DFT results

- ordered InSe0.5S0.5 in P-3m1, No. 164, 2D slab, 1-layer slab: SevenNet-0+D3(BJ) (machine-learned potential) cleaving energy 0.30 J/m2
- ordered Ti0.5Zr0.5O2(100) slab in P-42_1m, No. 113, 7.2 Å thick film: rigid-ion Morse (force field) E_surf 2.12 J/m2
- Al5PAs3Sb in R3m, No. 160: GGA-PBE a-axis lattice constant 4.091 Å, c-axis length 50.17 Å
- Al2Ga3InP6 in C2, No. 5: GGA-PBEsol volume per atom 21.0 Å3/atom
- Ga3In3As4Sb2 in P3m1, No. 156, point defect Se_Sb (next to 4 Ga), site fraction 1/6: GGA-PBEsol a-axis lattice constant 4.265 Å, c-axis length 20.87 Å, doped-site bond distance d_avg, averaged over the 4 nearest neighbours 2.594 Å, volume change per atom -0.315 %
- GaInPAs(010) slab in Cm, No. 8, 10.2 Å thick film: r²SCAN (remark: doubtful: it includes the strain energy of another functional's geometry) E_surf 0.68 J/m2
- CoIrSi2(001) slab in P2_1, No. 4, 9.2 Å thick film: revPBE (remark: doubtful: it includes the strain energy of another functional's geometry) E_surf 1.32 J/m2
- WTeSe in Pm, No. 6, 2D slab, 1-layer slab: GGA-PBE (remark: doubtful) valence band maximum below the vacuum level 4.58 eV
- BeGeAs2 in R3m: GGA-PBEsol volume per atom 19.7 Å3/atom
- Al3GaB2As6 in Cm, No. 8: WC (remark: doubtful: it includes the strain energy of another functional's geometry) ΔHf -0.13 eV/atom
- AgAl in P4/mmm, No. 123, neutral point defect Ag_Al (next to 12 Al), 24 atoms/cell: r²SCAN mean outward relaxation of the nearest neighbours around the defect 0.002 Å, maximum host-atom displacement 0.025 Å
- Al4InAs4Sb(010) slab in Imm2, No. 44, 8.2 Å thick film: DFT-LDA E_surf 0.77 J/m2
- SnZrPbBaO6 in Pmm2, No. 25: DFT-LDA average distance from Ba to its 4 nearest neighbors 2.848 Å
- RuMoN2 in P6_3/mmc, No. 194, neutral point defect V_Ru, 32 atoms/cell: r²SCAN DOS within ~0.4 eV of EF 0.620 states/eV per atom
- InGa4AlSb6 in P3m1, neutral Sb vacancy (site 1 of 6), 36-atom cell, from the pure elements: SevenNet-l3i5 (machine-learned potential) energy of formation 1.93 eV
- GeSc2SeTe3 in Imm2, No. 44: HSE calculated band gap Eg 0.78 eV
- Ga4Te2SeS in P3m1, Sn substituting for Ga (site 4 of 4), 1 in 16: PBE+D3(BJ) substitutional energy 1.06 eV
- GaInAg2Te4 in I-4, No. 82: SevenNet-l3i5+D3(BJ) (machine-learned potential) volume per atom 31.8 Å3/atom
- SnInK in F-43m, No. 216, point defect Ge_In, site fraction 1/8: GGA-PBEsol a-axis lattice constant 7.265 Å, doped-site bond distance d_avg, averaged over the 4 nearest neighbours 3.123 Å, volume change per atom -0.070 %
- Hf2CaBaO6 in I-42m, No. 121: DFT-LDA (remark: doubtful: it includes the strain energy of another functional's geometry) ΔHf -3.82 eV/atom
- InAl3As4 in I4/mmm, (100) surface, 5.4 Å film: GGA-PBEsol work function 4.93 eV
- CrCo3O8 in R-3m, sheet, 1 layer: DFT-LDA net spin moment 0.22 μ_B/atom
- NbTaC2 in P4/mmm, (110) surface, 11.1 Å film: revPBE (remark: doubtful: it includes the strain energy of another functional's geometry) E_surf 1.29 J/m2
- CuAu3(111) slab in Pm-3m, No. 221, 6.9 Å thick film: GGA-PBEsol (remark: doubtful) DOS within ~0.2 eV of EF 0.432 states/eV per atom
- 2H-WSSe, 2D slab, number of layers: 2: HSE06@PBE (remark: doubtful) valence band maximum below the vacuum level 4.50 eV
- damiaoite (In2Pt), (111) slab, 14.7 Å thick film: GGA-PBE work function 4.07 eV
- copper monotelluride, point defect P_Te in a sheet, doped with 12.5% phosphorus: DFT-LDA DOS within ~0.4 eV of EF 0.368 states/eV per atom
- MgSc2O4 in Fd-3m, No. 227: DFT-LDA volume per atom 11.6 Å3/atom
- rock-salt YN in Fm-3m, (001) surface, 12.1 Å film: HSE06@PBE conduction band minimum below the vacuum level 2.63 eV
- alpha-cristobalite SiO2 in P41212, B substituting for Si, 12.5% B: DFT-LDA a-axis lattice constant 4.869 Å, c-axis length 6.676 Å, doped-site bond distance d_avg, averaged over the 4 nearest neighbours 1.446 Å, volume change per atom -6.070 %
- ordered In0.8Ga0.2As(11-20) slab in R3m, No. 160, 4.2 Å thick film: GGA-PBEsol conduction band minimum below the vacuum level 3.65 eV
- CoFe2Mn(110) slab in P4mm, No. 99, 4.0 Å thick film: r²SCAN calculated band gap Eg 0.00 eV